Compound  Symmetry  Case  Method  Remark  Result
Mg3La4Ag  P4/mmm  Hg substituting for Ag, 1 in 4  HSEsol  -  density of states within about 0.4 eV of the Fermi energy 0.832 states/eV per atom
Sc4Ag2CuAl  R-3m, rhombohedral  point defect Au_Ag, 1 of 8 replaced  DFT (r2SCAN)  -  density of states within about 0.4 eV of the Fermi energy 0.724 states/eV per atom
Fe3NiGa12  Amm2, orthorhombic  -  DFT (r2SCAN)  -  calculated electronic band gap 0.00 eV
PtPd3Se8  C2/m, monoclinic  -  OFR2  -  density of states within about 0.4 eV of the Fermi energy 0.364 states/eV per atom
Cu2CdGeSeTe3  Cm, monoclinic  -  hybrid DFT (HSE06)  -  calculated electronic band gap 0.76 eV
Hf5PtZn4  P4/mmm  (101) surface, 9.7 Å film  DFT-PBEsol  -  specific surface energy 2.06 J/m^2
Sr2CaMoN4  Pmn21  neutral Ca-on-Sr antisite, 32-atom cell  hybrid DFT (HSE06)  -  calculated widest band gap in the vicinity of the Fermi level 3.199 eV; calculated energy separation between the highest filled and lowest empty states 3.199 eV
tetradymite-type Sb2SeTe2  -  point defect Al_Sb, with 25% aluminum  r2SCAN+rVV10  doubtful: a label or description may not fit the structure that was computed  lattice parameter a 4.189 angstrom; c 30.83 angstrom